Simulation summary

r²SCAN predicts that the ordered NbGe₀.₅Si₀.₅Sb (101) surface (P4̄m2) (terminated by half a plane of Sb over Sb and Si) has an electron work function of 4.68 eV.